{"compound": "CsLi₂Sb(100)", "space_group": "Pmmn", "system": "9.5 Å thick film", "method": "LDA", "calculated band gap [eV]": 1.03}
{"compound": "RhPtCu₂(112̄0)", "space_group": "R3m", "system": "5.3 Å thick film", "method": "HSE06", "calculated band gap [eV]": 0.00}
{"compound": "HfGaAl(001)", "space_group": "P4/nmm", "system": "14.0 Å thick film", "method": "r2SCAN", "calculated band gap [eV]": 0.00}
{"compound": "K₂CdSnS₄(100)", "space_group": "C2", "system": "17.7 Å thick film", "method": "HISS", "calculated band gap [eV]": 3.37, "experiment": "bulk K2CdSnS4 (monoclinic): band gap 2.2 eV"}
{"compound": "LaUAs₂", "space_group": "P4/mmm", "method": "HSE06", "calculated band gap [eV]": 0.00}
{"compound": "Sc2WBiO8", "space_group": "Cmmm", "system": "(010) surface, 10.3 Å film", "method": "WC", "calculated band gap [eV]": 0.00}
{"compound": "TaSnSe₂", "space_group": "P6₃/mmc", "method": "HSE06", "calculated band gap [eV]": 0.00}
{"compound": "Y₂PtAs₂", "system": "(112̄0)-oriented film, approximately 8 Å thick, indexed in the ordered unit cell, with Pd on the outermost Pt sites", "method": "HISS", "calculated band gap [eV]": 0.58}
{"compound": "RbAgC₂", "space_group": "P4/mmm", "method": "PBEsol", "calculated band gap [eV]": 2.45}
{"compound": "Mg₄Ag₅Sn(110)", "space_group": "P4/mmm", "system": "7.2 Å thick film", "method": "r²SCAN+D3(BJ)-ATM", "calculated band gap [eV]": 0.00}
{"compound": "Zr₃Co₂Cu₃(101̄0)", "space_group": "P6̄2m", "system": "11.3 Å thick film", "method": "r2SCAN", "calculated band gap [eV]": 0.00}
{"compound": "BaSiTe₃(010)", "space_group": "P1̄", "system": "7.7 Å thick film", "method": "HSE06", "calculated band gap [eV]": 1.95}
{"compound": "Tl₂GeF₆(112̄0)", "space_group": "P3̄m1", "system": "11.6 Å thick film", "method": "HSE06", "calculated band gap [eV]": 5.93}
{"compound": "Mg₃RhCu₂", "system": "(110)-oriented film, around 9 angstroms thick, outermost magnesium swapped out for indium", "method": "HSEsol", "calculated band gap [eV]": 0.00}
{"compound": "LaAu₂GaSi(100)", "space_group": "P4/nmm", "system": "10.8 Å thick film", "method": "HSE06", "calculated band gap [eV]": 0.00}
{"compound": "RbTlI₂(112̄0)", "space_group": "R3m", "system": "9.8 Å thick film", "method": "HSE06", "calculated band gap [eV]": 3.77}